DFT results

PBEsol ΔSCF on r2SCAN geometries predicts that a substitutional rhenium impurity at the tungsten site in 2H-tungsten(IV) selenide (space group P6₃/mmc) (2H polytype, at the measured lattice, charge -1, atom: Re with 6 Se at 2.46 to 2.55 Å and 2 W at 3.01 to 3.02 Å, part of the defect) (remark: such values missed their lab check, which had only other elements; the frozen core may make Re's shifts too large) has a Re 4f BE shift referenced to the rhenium-on-tungsten defect with charge +1 of -1.35 eV.